Calculated properties

[rev-vdW-DF2] NH2/NbSi2(10-12) adlayer system with Si termination, 1.53 nm² cell (remark: the surface itself rearranges): work function for an areal density of 7.8 adsorbates per nm² = 2.50 eV, adsorbate Bader charge, averaged over the adlayer, at 7.8 adsorbates/nm² = -0.76 e, work function for an areal density of 9.8 adsorbates per nm² = 2.19 eV, adsorbate Bader charge, averaged over the adlayer, at 9.8 adsorbates/nm² = -0.77 e, work function for an areal density of 11.7 adsorbates per nm² = 2.40 eV, adsorbate Bader charge, averaged over the adlayer, at 11.7 adsorbates/nm² = -0.76 e
[r2SCAN] amorphous Ga-Zn oxide (Ga:Zn = 2:1), O atom (neighbours Ga at 1.82 Å (which has 4 O), Ga at 1.86 Å (3 O), Zn at 2.00 Å (4 O); 2.72 Å from the defect) at an O vacancy (charge +1; the missing O was bonded to 2 Ga and 1 Zn; nearest metals Ga at 1.9 Å, Zn at 2.3 Å, Ga at 2.4 Å, Ga at 2.9 Å and Ga at 3.3 Å) (remark: a learned potential made the glass; this form is never the stable one in HSE06): atomic s spin population ρ_s in the PAW sphere = 0.008 electrons, α minus β p-electron population in the atom's PAW sphere = 0.063 electrons
[r2SCAN] N dopant at the O site of amorphous Ga-Zn-O with cation ratio Ga:Zn = 1:1, charge +1, as N bonded to an O, with O bonded to Ga at 1.92 Å, Zn at 2.12 Å, and N bonded to Ga at 1.92 Å, Ga at 1.94 Å, Zn at 1.99 Å (remark: a learned potential made the glass; the holes would rather be in the valence band): d_O-N = 1.545 Å, ω_max of the defect (harmonic, host fixed) = 786 cm^-1, atoms-in-molecules (AIM) charge on that oxygen atom = -0.84 e, atoms-in-molecules (AIM) charge on that nitrogen atom = -0.96 e
[r2SCAN] indium gallium oxide (amorphous, 1 In per 5 Ga), Ga atom (bonded to 4 O; 2.70 Å from the defect) at interstitial H (charge +1; as a hydroxyl; nearest metals Ga at 2.5 Å, Ga at 2.5 Å, Ga at 2.7 Å, Ga at 2.8 Å and Ga at 3.1 Å) (remark: not checked against measurements; a learned potential made the glass; without the cell's charged background, about 0.2 eV higher per unit of positive charge; with the core hole its sign may differ): initial-state chemical shift of the Ga 1s binding energy from its mean in the defect-free film = 0.29 eV, initial-state Ga 1s core-level binding energy shift relative to the same atom in the defect-free structure = 0.19 eV
[r2SCAN] interstitial molecular O2 in amorphous In-Ga-Zn-O with In:Ga:Zn of 1:3:2, charge -1, as a superoxide ion, with O bonded to no metal, and O bonded to Ga at 2.05 Å, Zn at 2.13 Å (remark: a learned potential made the glass): bond distance R_O–O = 1.331 Å, ω_max of the defect (harmonic, host fixed) = 1153 cm^-1, mean atoms-in-molecules (AIM) charge of that oxygen = -0.41 e
[r2SCAN] Bi at the Σ11 (113)[1-10] symmetric tilt grain boundary in fcc Cu, one solute atom per 0.85 nm² (remark: only its sign was checked against measurements): Rice-Wang change in work of separation per solute atom, solute at its most stable site on either fracture surface (negative if embrittling) = -2.52 eV, change in the Griffith work of interfacial separation due to the solute (most stable site on either fracture surface) = -0.48 J m-2
[optB88-vdW//r2SCAN+rVV10] clean TiN(100) surface, reaction [C2H3O2]* + Mo(PhEt)2 → [C2H3O2]Mo(PhEt)* + PhEt (Mo(PhEt)2 = bis(ethylbenzene)molybdenum) at a full inhibitor layer of acetic acid (bound by AcOH → C2H3O2* + ½ H2; 5.6 per nm²), less one molecule per cell,, 1.78 nm² cell (remark: not checked against measurements): adsorbed-product state energy with respect to the isolated reactants = -1.46 eV, reaction energy from the separated reactants to the separated products = -0.93 eV
[r2SCAN-D4//ωB97X-D3(BJ)] electron-induced loss of a singly charged chlorine cation from gas-phase BCl(OH2) leaving neutral B(OH2) and 2 free electrons (remark: not checked against measurements): thermochemical onset at 0 K = 18.02 eV
[PBEsol on rescaled r2SCAN geometries (VASP)] elemental silver (Ag) (space group Fm-3m), tellurium replacing silver at the intrinsic stacking fault on the (111) plane, relative to its site in the bulk (remark: not checked against measurements): site energy ΔE in a hexagonal (ABA) stacking environment, 1.2 Å from the central plane of the planar defect = -0.096 eV, site energy at 3.6 Å from the fault center (cubic stacking) = -0.050 eV
[rev-vdW-DF2] the reaction Al(C2H5)F2* → AlF2* + C2H5* on Al-terminated RuAl(100): breaking Al-C bond distance at the TS = 2.10 Å, ν‡ (magnitude of the imaginary frequency, fixed slab) = 9 cm^-1, net charge on the adsorbate at the saddle point (Bader partitioning) = -1.31 e, ZPE difference between transition state and initial state = -0.04 eV
[r2SCAN+rVV10] bare Mo(110), bis(ethylcyclopentadienyl)ruthenium adsorbed on a full inhibitor layer of ethanol (bound by EtOH → C2H5O* + ½ H2; 5.9 per nm²), 1.54 nm² cell: minimum Ru(molecule)–H(inhibitor) distance = 3.23 Å, vertical distance of the precursor's Ru above the undisturbed layer's highest heavy atom = 3.3 Å, adsorbate net charge from Bader analysis = 0.01 e
[ωB97M-V//ωB97X-D3(BJ)] removal of one neutral fluorine atom from gaseous MnO2F⁻ to leave MnO2⁻ (remark: not checked against measurements; unsure, as CCSD(T) disagrees; the double hybrid and the other functionals disagree; a ground state's spin is unsure): dissociation energy D_0 = 5.20 eV
[ωB97M-V/SMD//B3LYP-D4 with no outer waters] [Zr(O2)(H2O)6]2+ (solvent: water), distorted dodecahedral, singlet, ligand bound by 2 O; ligand, in any protonation state: peroxide: lowest Wiberg bond order from Zr to the ligand's O = 0.78, highest Wiberg bond order from Zr to the ligand's O = 0.79, lowest Zr–OH2 Wiberg bond index = 0.31, max. WBI(Zr–OH2) = 0.38
[ωB97M-V/C-PCM//B3LYP-D4] the aqueous oxidation of the Ge-H bond of Ge(SiH3)2F-H (a cluster model of SiGe) by peracetic acid, 3 further explicit waters, etchant at 1 mol/L, multistep oxidation (remark: this method missed its lab check; probably too high, as this functional overestimates saddles with a long O-O bond): Gibbs energy of the second transition state relative to the separated reactants (Ge-O forms, H-O forms, Ge-H breaks and O-O breaks, 25 °C) = 130.8 kJ/mol
[transition-state theory on r2SCAN+rVV10] bare WC(0001), ending in W, reaction Hf(NMe2)4 → Hf(NMe2)3* + NMe2* (Hf(NMe2)4 = tetrakis(dimethylamido)hafnium), 0.88 nm² cell, gas at 10 Pa (remark: this method missed its lab check on sticking probabilities; crowded by its periodic images; with estimated vibrations): log10 of the prefactor of the reaction from the adsorbed state in s⁻¹ at 250 °C = 13.4, common logarithm of the forward reaction rate coefficient (per second, from the adsorbed state) at 250 °C = 4.9
[PBEsol ΔSCF on r2SCAN+rVV10 geometries] Ru(0001) surface with a 1/4 ML p(2×2) oxygen adlayer in hcp hollow sites, surface Ru atom (bonded to 9 Ru, and to F of the adsorbate; 1.2 Å below the adsorbate-free surface's top heavy atom; one of 2 alike) beside intact adsorbed HfF4, coverage 0.99 per nm² (remark: its lab check passed, but had no case like this): Ru 3d5/2 binding energy (referenced to the Fermi level, calibrated to one measured line) = 279.70 eV, Ru 3d5/2 CLS relative to the substrate component = -0.30 eV
[PBE0-D3(BJ) on r2SCAN+rVV10 geometries] organosilicate glass (SiCOH) with two methyl groups to three Si (modelled as Si27C18O45H54), one CH4 molecule, at one cell's bottleneck, centred 1.77 Å from the nearest atom of the undisturbed glass, closest contact H to H 2.15 Å (remark: not checked against measurements; the glass is a bond-switching model; the gas only turns or shifts at the saddle; one of the path's saddles is unconfirmed, so the barrier may be too low; a lower path may be missing; the top is approximate, as no saddle converged): activation energy for permeation, from the gas phase to the top of the easiest path through the glass = 0.15 eV, E_TS − E_min for diffusion (TS: highest point of the easiest path through the glass, min: lowest-energy site) = 0.39 eV
[HSE06] α-Al2O3 (space group R-3c), Zr on Al's site, in its lowest form at each charge (remark: the supercell may bias an open shell's anisotropy; not checked against measurements): lowest principal value of the force dipole tensor at defect charge q = 0 (positive when it dilates the crystal) = 15.4 eV, middle principal value of the elastic dipole tensor P_ij at q = 0 (positive = expands the crystal) = 20.5 eV, elastic dipole tensor, max. principal value (q = 0, > 0 for expansion) = 22.3 eV
[r2SCAN-D4//ωB97X-D3(BJ)] gaseous SiHFI, name: fluoroiodosilyl radical: adiabatic ionization energy = 7.86 eV
[HSE06 on r2SCAN geometries] a-Ga2O3, Ga atom (bonded to 4 O; 2.99 Å from the defect) at an O vacancy (charge +2; the missing O was bonded to 3 Ga; nearest metals Ga at 2.6 Å, Ga at 2.8 Å, Ga at 2.8 Å, Ga at 3.0 Å and Ga at 3.2 Å) (remark: such values missed their lab check; a learned potential made the glass): nuclear quadrupole coupling constant C_Q of ⁷¹Ga = -28.9 MHz
[transition-state theory on rev-vdW-DF2//r2SCAN+rVV10] clean W(110), reaction [C4H11O3P]* + Ru(tmm)(CO)3 → [C4H11O3P]Ru(tmm)(CO)2* + CO (Ru(tmm)(CO)3 = tricarbonyl(trimethylenemethane)ruthenium) at a full inhibitor layer of butylphosphonic acid (bound by BuPO3H2 → PC4H10O3* + ½ H2; 5.4 per nm²), less one molecule per cell,, 1.48 nm² cell, gas at 10 Pa (remark: not checked against measurements; a structure isn't fully relaxed; from a constrained structure, not a true saddle; the final products' energy is unknown; the reference layer relaxed to a lower form; with estimated vibrations): log10 of the net rate per site in s⁻¹ at 150 °C, ignoring competing reactions = -46.9, log10 of the net rate per site in s⁻¹ at 250 °C, ignoring competing reactions = -38.6, log10 of the net rate per site in s⁻¹ at 350 °C, ignoring competing reactions = -32.9
[rev-vdW-DF2] hydrogen transfer from adsorbed CH2CHCHC to the Si-terminated TiSi(210) surface (b < c < a setting) to form adsorbed CHCHCHC: breaking C-H bond distance at the TS = 1.45 Å, ν‡ (magnitude of the imaginary frequency, fixed slab) = 796 cm^-1, net charge on the adsorbate at the saddle point (Bader partitioning) = -2.21 e, ZPE difference between transition state and initial state = -0.12 eV
[r2SCAN] amorphous phase of InGaZnO4 (270 K/ps quench), O atom (bonded to 2 In and 1 Zn; 2.88 Å from the defect) at interstitial H (charge -1; as H on metal; nearest metals Ga at 1.7 Å, In at 2.0 Å, In at 2.7 Å, Ga at 3.1 Å and Ga at 3.1 Å) (remark: not checked against measurements; a learned potential made the glass; usually not the lowest form at this charge; without the cell's charged background, about 0.2 eV higher per unit of positive charge; with the core hole its sign may differ): initial-state chemical shift of the O 1s binding energy from its mean in the defect-free film = -0.74 eV, initial-state O 1s core-level binding energy shift relative to the same atom in the defect-free structure = -0.23 eV
[PBEsol + Boltzmann transport with electron-phonon scattering] CsCl-type PdSc (remark: the same calculation in r2SCAN missed its lab check on Hall coefficients for a constant mean free path): 295 K ordinary Hall coeff. (low field, − for electrons, + for holes) = -0.386 ×10⁻¹⁰ m³/C, μ_Hall (T = 295 K, e-ph scattering only) = 3.3 cm² V⁻¹ s⁻¹
[r2SCAN+rVV10] HCOOH on hydroxyl-covered monoclinic HfO2 (-111) with μ1-OH, bridging OH and H2O densities of 2.3, 2.3 and 2.3 nm⁻², respectively, coverage 0.76 per nm², reacted: split into CHO2 (on Hf) and H (on O), 1 O-H bond opened (remark: not checked against measurements; other products may be lower): adsorption energy with surface reaction, referenced to the gas-phase molecule (exothermic negative) = -1.76 eV
[DD-PBE0 on HSE06 geometries] sinoite (disilicon dinitride oxide), V_O-V_O, charge +1, spin 1/2, about Cs symmetry, nucleus: O with 2 Si at 1.63 to 1.64 Å, 3.68 Å from the atom with the most spin, mean of 2 alike (remark: this charge is never the stable one): ¹⁷O isotropic hyperfine coupling constant = -3.06 MHz, axial component of the ¹⁷O hyperfine tensor, (A∥ − A_iso)/2 = -0.41 MHz, ¹⁷O NQCC = -5.78 MHz, integrated spin magnetization in the atom's Voronoi volume = 0.002 electrons
[LAK on r2SCAN geometries] a-In2O3, O atom (bonded to 3 In at 2.12 to 2.26 Å), defect-free, quenched sample 3 (remark: such values missed their lab check; a learned potential made the glass; the sign means little, as η is near 1): C_Q(¹⁷O) = -1.55 MHz
[harmonic transition-state theory on rev-vdW-DF2] surface reaction RhCl(CO)2(ads) + B(ads) → Rh(CO)2(ads) + BCl(ads) on Rh(211) (remark: this method missed its lab check on barriers; a lower path, on which other bonds change too, may exist; the barrier may be too low, as DFT didn't follow the whole path): log10 of the forward rate constant in s⁻¹ at 200 °C, per site at unit coverages = -0.3, log10 of the forward rate constant in s⁻¹ at 300 °C, per site at unit coverages = 2.0, log10 of the forward rate constant in s⁻¹ at 400 °C, per site at unit coverages = 3.6, log₁₀(k_−1/s⁻¹), reverse step, per site with θ = 1 for each reacting adsorbate, T = 300 °C = 2.5
[ωB97M(2)//PBE0-D3(BJ)] gas-phase reaction Ta(tBu)Cl4 → TaHCl4 + Me2C=CH2 (remark: not checked against measurements; the saddle lies below the separated products): ΔH‡ (298 K), one step = 88.7 kJ mol⁻¹
[r2SCAN] diamond-cubic Ge (space group Fd-3m), C on Ge's site next to interstitial F, at the measured lattice, charge -1 (remark: such values missed their lab check; one k-point can split like atoms by about 0.3 eV): initial-state Ge 2p core-level binding energy shift relative to the pristine crystal for an atom 1.6 Å from the defect center = 0.24 eV, initial-state Ge 2p core-level binding energy shift relative to the pristine crystal for an atom 1.7 Å from the defect center = 0.21 eV, ΔE_B(Ge 2p) relative to the perfect crystal (initial state, mean of 2 atoms 3.0 Å from the defect centre) = 0.22 eV, ΔE_B(Ge 2p) relative to the perfect crystal (initial state, mean of 4 atoms 3.2 Å from the defect centre) = -0.32 eV, ΔE_B(Ge 2p) relative to the perfect crystal (initial state, mean of 2 atoms 3.6 Å from the defect centre) = -0.32 eV, ΔE_B(Ge 2p) relative to the perfect crystal (initial state, mean of 2 atoms 4.1 Å from the defect centre) = -0.34 eV
[r2SCAN] amorphous In-Ga-Zn oxide (In:Ga:Zn = 3:1:2), In atom (bonded to 6 O; 3.39 Å from the defect) at an O vacancy holding two H (charge 0; as two H on metals; the missing O was bonded to 2 In and 1 Ga; nearest metals Ga at 1.8 Å, In at 2.1 Å, In at 2.4 Å, Ga at 3.4 Å and Zn at 3.5 Å) (remark: such values missed their lab check, which had only other elements; a learned potential made the glass): ¹¹⁵In NMR quadrupolar coupling parameter C_Q = 269 MHz, electric-field-gradient (EFG) asymmetry η = 0.69
[scalar-relativistic MP2] isolated neutral Zr–Ta diatomic system, lowest electronic state found, relative to the separate atoms (remark: not checked against measurements; lacks spin-orbit coupling, which matters here; less sure, as one determinant describes the pair poorly; far from CCSD(T), as second order isn't enough): interatomic potential at 2 Å = -4.679 eV